First-principles data

Within r2SCAN, InGaTe₃ (space group #9) is found to have a volume of 34.7 Å³ per atom.
Al(111) in contact with YF₃(111) was studied in r²SCAN+rVV10 with HSE06 band edges, where its electron barrier equals 3.10 eV.